We ran HSE06+D3 on C₁₁H₂₄Cl₆Al₂Te₂ (#2) and found that its computed smallest direct gap is 5.260 eV and its direction-averaged hole mass m_h (harmonic mean) is 8.811 m_e.